First-principles data

orthorhombic Bi2 S4 Sb1 (Imma), under uniaxial strain of +2% in the [100] direction; PBEsol; computed band gap: 0.0 eV
monoclinic Au2 Ba1 S3 Se1 Si1 (C2), ordered C2 structure with 50% unlike-atom pairs; r2SCAN; average volume per atom: 26 Å^3/atom
monoclinic Ir1 Li2 Na2 O4 (C2/m); HSE06; highest spin moment of any atom: 0.650 μB
SeOCl2 (P21/m), at 1.5 GPa; HSEsol; computed band gap: 3.6 eV
C2H4Sb4 (Cc), at 3 GPa; rVV10; min. optical phonon freq. at Γ (imag. as negative): 56.91 cm-1
tetragonal Ag2 Li1 Sb1 Se4 (I-4); r²SCAN0; computed smallest valence-to-conduction band gap at the same k-point: 2.203 eV
tetragonal Ag5 Mg4 Zr1 (P4/mmm); r2SCAN; unit-cell parameter a: 3.173 angstrom; lattice parameter c: 18.17 angstrom; crystallographic density D$_x$: 6.605 g/cm3; mean NN distance: 2.869 angstrom
tetragonal Pd2 Pt5 Zn1 (I4/mmm), +2.4% isotropic strain within the (100) plane; r2SCAN; DOS within ~0.2 eV of E$_F$: 0.948 states/eV per atom; half-trace of the in-plane stress tensor (compression negative): 4.141 GPa
tetragonal Ga1 I4 Na3 (I4/mmm); HSE06; computed smallest valence-to-conduction band gap at the same k-point: 2.764 eV
trigonal Fe3 Pt2 (P-3m1); mBEEF; DOS within ~0.2 eV of E$_F$: 0.698 states/eV per atom; spin polarization near the Fermi level: -59.44 %; highest spin moment of any atom: 3.289 μB
tetragonal Ge3 Nb4 (I4/mmm); PET-OMat-S (machine-learned potential); G$_{Hill}$: 68.93 GPa; Young's modulus E in the Hill approximation: 179.9 GPa; stiffness matrix element C11: 231.8 GPa; stiffness matrix element C12: 105.9 GPa; stiffness matrix element C13: 101.0 GPa; stiffness matrix element C33: 315.2 GPa
TaPt6Sn (P4/mmm); PET-OMat-S (machine-learned potential); bulk elastic modulus: 207 GPa